1. monoclinic ordered In$_{0.375}$Ga$_{0.125}$Al$_{0.5}$P$_{0.75}$As$_{0.25}$ (Cm): mBJ mean electron effective mass 0.22 m_e